## Ta2Ti in P63/mmc
PET-OMat-S (machine-learned potential) results
remark: doubtful: the cell and its end members may not have kept one structure
mixing energy relative to Ti and Ta in the P6/mmm structure: 4.734 meV/atom